Computed values

Ca₂In₂O₅ (Ima2), Ge_In defect (4-fold site), 1-in-8 replacement; r2SCAN; substitution energy: 0.6 eV
Al₃Ir (P6₃/mmc), Cu_Al defect, 1-in-36 replacement; r2SCAN; substitution energy: -0.3 eV
WC-type NbN, Cl_N defect, 1-in-18 replacement; rVV10 (remark: doubtful: it includes the strain energy of another functional's geometry); substitution energy: 4.3 eV
Hf₄Se₇Te (Pm), P_Se defect (site 4 of 7), 1-in-14 replacement; MACE-MPA-0+D3(BJ) (machine-learned potential); substitution energy: 1.7 eV
AuSb2 (Pa-3), Ga substituting for Au, 1 in 8; MACE-MPA-0 (machine-learned potential); substitution energy: 0.5 eV
Ga₂AsSb (P3m1), Ge_Sb defect, 1-in-9 replacement; r2SCAN; substitution energy: 0.5 eV
MgZnO2 (P3m1), Ni substituting for Zn, 1 in 9; r2SCAN; substitution energy: 2.2 eV
HfSi₄C₅ (I-4), B_C defect (next to 4 Si), 1-in-20 replacement; r2SCAN+rVV10 (remark: doubtful: it includes the strain energy of another functional's geometry); substitution energy: 2.0 eV
TaWS₄ (P-6m2), La_Ta defect, 1-in-4 replacement; rev-vdW-DF2; substitution energy: 2.1 eV
Mg₂ZnO₃ (C2/c), Cu_Zn defect, 1-in-6 replacement; PBE; substitution energy: 2.0 eV
In₂Ga₃AlN₆ (P3m1), O_N defect (site 2 of 6), 1-in-18 replacement; r2SCAN (remark: doubtful); substitution energy: -1.5 eV
CaCu₂O₃ (Pmmn), Al_Cu defect, 1-in-8 replacement; SevenNet-l3i5 (machine-learned potential); substitution energy: -4.7 eV
NbTi3Si2Ge2 (Pm), Cu substituting for Si (site 1 of 2), 1 in 8; PBE; substitution energy: 0.8 eV
Nb4CN3 (Cmm2), Se substituting for C, 1 in 4; LDA; substitution energy: 1.8 eV
RbAu (Pm-3m), Cd_Au defect, 1-in-16 replacement; PBE (remark: doubtful); substitution energy: 0.4 eV
Li2Ga2AlGe (P1), Pb substituting for Ga (site 3 of 4), 1 in 8; PBEsol; substitution energy: 0.5 eV
CdPtF₆ (R-3), Ga_Cd defect, 1-in-4 replacement; PBE; substitution energy: -0.4 eV
alpha-LiAlO₂ (R-3m), P_O defect, -0.75% biaxial strain in the (0001) plane (cubic {111}), 1 in 14 substituted; WC (remark: doubtful: it includes the strain energy of another functional's geometry); substitution energy: 9.8 eV
HfO₂ (Pbca), N_O defect (4-fold site), 1-in-32 replacement; SevenNet-l3i5 (machine-learned potential); substitution energy: 4.8 eV
Hf₂ZrS₃Se₃ (P3m1), Cl_S defect (site 3 of 3), 1-in-12 replacement; PET-OMat-S+D3(BJ) (machine-learned potential); substitution energy: -0.2 eV
ThCoSn (P-62m), In_Sn defect, 1-in-9 replacement; PBEsol; substitution energy: 0.5 eV
PrPt₄In (F-43m), Pb_In defect, 1-in-4 replacement; PBEsol; substitution energy: 0.6 eV
MgHgSe2 (R3m), P substituting for Se (next to 1 Hg and 3 Mg), 1 in 14; PET-OMat-S (machine-learned potential); substitution energy: 2.0 eV
HfWCN (P3m1), F_C defect, 1-in-9 replacement; r2SCAN; substitution energy: -0.9 eV